| crystal | symmetry | case | method | result |
|---|---|---|---|---|
| A15 Nb3Ge | - | substitutional Au impurity at the Ge site, 1/8 substitution | GGA-PBEsol | near-Fermi-level density of states (DOS, window half-width ≈ 0.4 eV) 1.055 states/eV per atom |
| ScFe5Ga7 | Imm2 | - | vdW-DF-C09 | near-Fermi-level density of states (DOS, window half-width ≈ 0.4 eV) 0.632 states/eV per atom; electron spin polarization in an energy window around EF -19.49 %; maximum local spin moment 2.235 Bohr magnetons |
| 3R-LaCuO2 | - | substitutional As impurity at the Cu site, 1/8 substitution | GGA-PBEsol | M_tot per cell 2 Bohr magnetons |
| YPt2Pd | P4/mmm | neutral Pd interstitial, 32-atom cell | r²SCAN | near-Fermi-level density of states (DOS, window half-width ≈ 0.4 eV) 0.502 states/eV per atom |